Task: estimate the r2SCAN on r2SCAN+rVV10 geometries result for a C atom (in C5O5W; bonded to O and W; one of 5 alike) of reacted W(CO)6 (split into C5O5W (on Ge) and CO (on Ge)) on bare Ge(100), with buckled dimers (p(2×2)) (coverage 0.78 per nm²) (remark: other products may be lower; less sure, as electrons probably drifted into a level that the hole pulls down).
Answer: Bader charge of C (with the core hole, counting its charge) 0.24 e and adsorbate's gain of Bader electrons with the core hole (which overstates the charge transfer) 0.36